According to DFT (r2SCAN), K4ZnO3 in Cc, monoclinic has a volume of 19.9 A^3/atom. According to HSEsol, Zn16Ge15BiSb31Te in P1, triclinic has a volume of 28.2 A^3/atom. According to r2SCAN+rVV10, sulvanite-type copper tantalum selenide has a volume of 22.1 A^3/atom. At the DFT (r2SCAN) level, CsNb6W3Si18N36 in P-6m2, hexagonal shows a volume of 13.7 A^3/atom.